Calculations on one impact of a neutral 25 eV Kr atom on a-SiO2 bearing 4.1 Si–CH3 groups per nm² (incident along the normal, on a line that passes 0.98 Å from H 1.2 Å above the top and 1.54 Å from H 1.4 Å above the top, slab at 0 K) with r2SCAN molecular dynamics (remark: not checked against measurements; one trajectory, not a mean; a learned potential made the glass) yield an angle of emergence of the backscattered Kr from the normal of 32 ° and a deflection angle of the reflected Kr from its incoming direction of 148 °.